formula & space group & system & theory & remark & highest zone-center phonon [cm-1] \\
\hline
MoS2 & - & sheet, +1.5% uniaxial strain in its plane, at right angles to a shortest lattice vector & SevenNet-l3i5 (machine-learned potential) & without LO-TO splitting & 466 \\
Fe4PbSi3 & R3 & - & PET-OMat-S (machine-learned potential) & without LO-TO splitting & 404 \\